DFT results

[PBEsol] interfacial diffusion of Cl at the Mo(110)/TaN(0001) coincidence interface with Ta-terminated WC-type TaN, 15:14 lattice match, 0.4° rotation, strains of 1.4% and -0.7% in TaN (remark: the same calculation in r2SCAN missed its lab check; an idealized interface): energy barrier for Cl interstitial or interstitialcy migration along [-111] = 2.61 eV, energy barrier for Cl interstitial or interstitialcy migration along [1-12] = 2.46 eV